Crystal, Symmetry, Case, Functional, Remark, ΔE relative to the P-3m1 ordered structure (29% unlike pairs) [meV per atom]
lead bismuth sulfide (Pb2Bi2S5), "P3m1, #156", P3m1 atomic arrangement with 21% mixed pairs, DFT-LDA, doubtful: it includes the strain energy of another functional's geometry, 51.99